Calculated properties

AlAs [F-43m], slip by 1/2[1-10] on (111), in the shuffle set, under 2% compressive biaxial strain in the plane | r2SCAN (remark: not checked against measurements) | unstable stacking fault energy γ_usf with in-plane relaxation also allowed 1076 mJ/m² | normalized displacement at the GSFE curve maximum, with sideways relaxation also allowed 0.5
clean amorphous InGaZnO4, C atom (bonded to 2 H, C and In; one of 2 alike) of intact adsorbed InEt3, at a coverage of 0.86/nm² | r2SCAN+rVV10 (remark: one small patch, and a learned potential made the glass; at best metastable, as a reacted form is lower) | C-H bond distance 1.09 Å | d(C–C) 1.53 Å | C-In bond distance 2.18 Å | z coordinate relative to the highest non-hydrogen atom of the slab without adsorbate 2.9 Å
(3-aminopropyl)triethoxysilane adsorbed on hydroxylated monoclinic ZrO2(-111), with 4.5 bridging OH per nm², coverage 0.75 per nm², intact | HSE06-D3//r2SCAN+rVV10 (remark: not checked against measurements; a bond of the surface opens) | E_slab+ads − E_slab − E_ads,free -2.43 eV
second intermediate in the aqueous cleavage of the Si-Ge bond of SiH(GeH3)(SiH3)-GeH3 (a cluster model of SiGe) by F⁻, 3 further explicit waters, etchant at 1 mol/L, associative path; at this point: with the bond broken and a new group on the center | B3LYP-D4/C-PCM | Si–Ge_LG distance (LG: leaving group) 3.576 Å | length of the new Si-F bond 1.692 Å | angle between the newly formed bond and the leaving-group bond 166 deg
a regular Si-O bond near the interface of SiO2 on Si0.75Ge0.25(001) strained to Si, 0.6 Å into the Si0.75Ge0.25 from interface 1, total charge 0, reaction: Si-O + H2O → Si-OH + H-O | HISS (remark: one path at one site in one model; the products have a lower arrangement; not checked against measurements) | reverse energy barrier 0.33 eV | energy change of the reaction (products minus reactants) 1.38 eV
Ne + Cr system (two neutral atoms in free space), lowest-lying state found, central collision (b = 0), energy in the centre-of-mass frame | scalar-relativistic PBE0 (remark: not checked against measurements) | r_min at 1 eV 1.955 Å | r_min at 3 eV 1.652 Å | r_min at 10 eV 1.345 Å | r_min at 30 eV 1.103 Å | r_min at 100 eV 0.814 Å | r_min at 300 eV 0.586 Å
amorphous indium gallium zinc oxide with an atomic ratio of In:Ga:Zn = 1:2:1, Zn atom (bonded to 4 O at 1.95 to 2.01 Å), quenched sample no. 4, free of defects | LAK on r2SCAN geometries (remark: such values missed their lab check; a learned potential made the glass) | QCC C_Q for Zn-67 -17.1 MHz
AlBr3(ads) → AlBr2(ads) + Br(ads) on Al-terminated Al3Ti(110) | r2SCAN+rVV10//rev-vdW-DF2 (remark: this method puts whole depositions too far uphill) | reaction energy with each species adsorbed separately 0.07 eV
Si(111), with one H on each top Si atom, band of the Si-Si stretch of Si bonded to three C and Si (mixed with the motion of the slab's own bonds; one mode per cell) at the reacting site after the step Si-H* + SiMe3(NMe2) → Si-SiMe3* + HNMe2, 1.2 nm² cell | r2SCAN+rVV10 (remark: the product may have lower forms; less sure, as it couples to atoms that were held) | proportion of the band due to the named motion 60 %
dissociative attachment of a free electron to ReOF3 (gas phase, products ReF3⁻ and O) | B2GP-PLYP-D3(BJ)//ωB97X-D3(BJ) (remark: not checked against measurements) | thermochemical reaction threshold ΔE(0 K) 4.47 eV
amorphous Al2O3 with 7.2 OH per nm², reaction C3H9OSi* + H2 → C3H10OSi + H* at a full inhibitor layer of hexamethyldisilazane (bound by SiMe3(NHSiMe3) + H* → SiC3H9* + SiC3H11N; 2.7 per nm²), 1.11 nm² cell, gas at 10 Pa | transition-state theory on ωB97M-V//r2SCAN+rVV10 (remark: r2SCAN+rVV10 missed its lab check on layers' densities and losses; one patch of a glass that a learned potential made; the slab has a lower form) | activation energy for reaction out of the adsorbed state from the Arrhenius equation at 250 °C 1.74 eV | log k (base 10, k in s⁻¹) for the surface reaction from the adsorbed state at 250 °C -6.3 | log10 of the reverse rate constant in s⁻¹ at 250 °C 6.7 | Ea for desorption of the gaseous product (Arrhenius, 250 °C) 1.25 eV | log10 of the rate coefficient for desorption of the gaseous product in s⁻¹ at 250 °C 6.3 | base-10 logarithm of the reactive sticking coefficient, 250 °C -20.0
CH3CC on the mixed aluminum/rhodium-terminated RhAl (110) surface | rev-vdW-DF2 | Bader charge on the adsorbate (net) -1.06 e | work-function difference between the surface with and without the adsorbate, one adsorbate per 1.01 nm² -0.42 eV | highest harmonic wavenumber of the adsorbate 2999 cm-1
Mo (bcc) sigma-5 (210)[001] symmetric tilt boundary containing Zn, solute concentration at the boundary of 1 atom/0.89 nm² | RPBE (remark: only its sign in r2SCAN was checked against measurements) | change in Griffith work of interfacial separation per solute atom (Rice-Wang, negative if embrittling), solute at the energetically preferred site on either fracture surface -1.32 eV
interstitial hydrogen near the Si(001)/SiO2 interface (model 2), 7.3 Å into Si, measured from interface 1, 2 Si bonds (q = +1), 1 Si bonds (q = -1) | r2SCAN (remark: one site in one model; a metastable level in HSE06; the same calculation in HSE06 missed its lab check) | Fermi energy relative to the Si VBM at which charge states +1 and 0 are equally stable 0.64 eV
α-quartz SiO2, interstitial platinum atom, charge -1, spin 1/2, about C1 symmetry, nucleus: Si with 4 O at 1.66 to 1.86 Å and 1 Pt at 2.20 Å, 2.2 Å from the atom with the most spin | r2SCAN on HSE06 geometries (remark: this charge is never the stable one) | atomic spin population (Voronoi partitioning) 0.049 electrons
zinc-blende InP, carbon at the phosphorus position, charge -1, atom: In with 1 C at 2.23 Å and 3 P at 2.61 Å, 2.2 Å from the defect | r2SCAN ΔSCF (remark: such values missed their lab check, which had only other elements; one k-point can split like atoms by about 0.3 eV) | EB(In 3d) − EB(In 3d, perfect crystal) -0.48 eV | initial-state contribution to the In 3d core-level shift relative to the perfect crystal -0.51 eV | final-state term of the In 3d CLS (referenced to the defect-free bulk) 0.03 eV